When a hole trapped by its own lattice distortion in Cd4TeSe3 [P-43m] is calculated with r²SCAN+rVV10 (remark: no self-trapped carrier was found), the energy gain upon self-trapping is 0.00 eV. When the (001) surface of beta-Cu2V2O7 [C2/c] (ending in Cu over O) is calculated with r2SCAN, the depth of empty surface states below the conduction band minimum is 0.36 eV and the direction-averaged surface stress (tensile positive) is -1.2 N/m.